Calculated properties

Within PBEsol, InAl3AsSb3 (Amm2) is found to have a lowest zone-center optical phonon frequency (negative if imaginary) of 41.16 cm⁻¹, an onset of the high-absorption region (α ≥ 10/μm) of 1.754 eV, a power reflection coefficient at 589 nm of 41.51 %, a 589 nm refractive index of 4.377, a k at 589 nm of 1.010 and a 193 nm refractive index of 0.776.
LaYTi2O6 (P4/mmm) (at the lattice parameters of LaYSc2O6) was studied in HSE06, where its calculated energy gap equals 0.00 eV.